Calculated properties

When the first transition state in the aqueous cleavage of the Ge-O bond of Ge(GeH3)(OH)2-OGeH3 (a cluster model of germanium's native oxide) by F⁻ (3 further explicit waters, etchant at 1 mol/L, associative path; at this point: Ge-F forms) is calculated with ωB97M-V/SMD//B3LYP-D4, the Ge-O Wiberg bond order (bond to the leaving group) is 0.69, the intrinsic atomic orbital charge on the central Ge is 1.33 e, the intrinsic atomic orbital charge on the leaving O is -0.93 e and the Ge-F Wiberg bond order (forming bond) is 0.13.

When the third transition state in the aqueous cleavage of the Ge-O bond of Ge(OH)3-OSiH3 (a cluster model of SiGe's oxide) by acid hydrolysis with H3O⁺ (6 further explicit waters, etchant at 1 mol/L, associative path; at this point: Ge-O breaks and 2 H transfers) is calculated with ωB97M-V/SMD//B3LYP-D4, the Ge-O Wiberg bond order (bond to the leaving group) is 0.33, the intrinsic atomic orbital charge on the central Ge is 1.75 e and the intrinsic atomic orbital charge on the leaving O is -0.84 e.

We ran ωB97M-V/SMD//B3LYP-D4 on the second transition state in the aqueous cleavage of the Ge-O bond of Ge(GeH3)3-OGeH3 (a cluster model of germanium's native oxide) by acid hydrolysis with H3O⁺ (3 further explicit waters, etchant at 1 mol/L, associative path; at this point: Ge-O breaks and H transfer) and found that its Ge-O Wiberg bond order (bond to the leaving group) is 0.09, its intrinsic atomic orbital charge on the central Ge is 0.40 e and its intrinsic atomic orbital charge on the leaving O is -0.84 e.

We ran ωB97M-V/SMD//B3LYP-D4 on the third intermediate in the aqueous cleavage of the Ge-O bond of Ge(OH)-OGeOH (a cluster model of GeO) by acid hydrolysis with H3O⁺ (3 further explicit waters, etchant at 1 mol/L, associative path; at this point: adduct) and found that its Ge-O Wiberg bond order (bond to the leaving group) is 0.39, its intrinsic atomic orbital charge on the central Ge is 0.90 e and its intrinsic atomic orbital charge on the leaving O is -0.76 e.

We ran ωB97M-V/SMD//B3LYP-D4 on the first transition state in the aqueous cleavage of the Ge-O bond of Ge(OH)3-OH by H2O2 (keeping its O-O bond) (3 further explicit waters, etchant at 1 mol/L, associative path; at this point: Ge-O forms and H transfer) and found that its Ge-O Wiberg bond order (bond to the leaving group) is 0.67, its intrinsic atomic orbital charge on the central Ge is 1.73 e, its intrinsic atomic orbital charge on the leaving O is -0.83 e and its Ge-O Wiberg bond order (forming bond) is 0.37.